formula & case & functional & remark & result \\
\hline
diamond-cubic Si & migration of the Mo interstitial, neutral charge state & CCSD(T) embedded in RPA+ & At the highest saddle the closed shell isn't the lowest electronic state; If the spin changes on the way, to 2 unpaired electrons, the barrier in r2SCAN could be as low as 2.26 eV; If the spin changes on the way, to 2 unpaired electrons, the barrier in HSE06 could be as low as 2.20 eV; If the spin changes on the way, to 4 unpaired electrons, the barrier in r2SCAN in the smaller cell could be as low as 2.32 eV & migration barrier (in all three dimensions) 2.69 eV \\
β-Si$_{3}$N$_{4}$ & migration of the As interstitial, 1+ charge state & HSE06 & this method missed its lab check & migration barrier (along [0 0 1]) 0.00 eV \\
polar orthorhombic HfO$_{2}$ & migration of the $\mathrm{F_{O}}$–$\mathrm{Vac_{O}}$ pair, 3+ charge state & RPA+ on r2SCAN's orbitals & The guest and the vacancy have formal charges of one sign, so they may repel, and be kept together only by the definition; this method missed its lab check & migration barrier (along [0 0 1]) 0.63 eV \\
4H-SiC & migration of the $\mathrm{N_{C}}$–$\mathrm{Vac_{C}}$ pair, 2+ charge state, unpaired electrons: 1 & HSE06 & - & migration barrier (within the (0 0 1) plane) 4.35 eV; top of the highest hop in which the guest moves 4.04 eV \\